Computed values

Task: estimate the rev-vdW-DF2 result for CHCCHCHCHCC adsorbed on the Rh(100) surface.
Answer: shortest C–Rh bond length between adsorbate and surface 1.97 Å and d_max(C-C) within the adsorbate 1.47 Å